Calculated properties

Calculations on LuY2LaO6 (space group Pm) (+4.5% shear, axes [001] and [010]) with MACE-MPA-0+D3(BJ) (machine-learned potential) yield a total energy per atom referenced to zero strain of 4.509 meV per atom and a shear stress σs of 2.287 GPa.
Calculations on a two-dimensional (2D) nanosheet of GeSSe (in-plane strain: +2%, biaxial) with DFT-HSE06 (remark: doubtful: it includes the strain energy of another functional's geometry) yield a total energy per atom referenced to zero strain of 18.02 meV per atom.
With PBE+U, we obtain for wurtzite zinc monoxide (ε_[1-100] = +0.8%, uniaxial) a total energy per atom referenced to zero strain of 0.235 meV per atom and a uniaxial stress (tension positive) of 1.056 GPa.
Calculations on Mg2ZnO3 (space group I4/mmm) (+0.8% biaxial strain in the (001) plane) with SevenNet-0 (machine-learned potential) yield a total energy per atom referenced to zero strain of 0.979 meV per atom and an average in-plane stress (σxx + σyy)/2 (tensile > 0) of 1.968 GPa.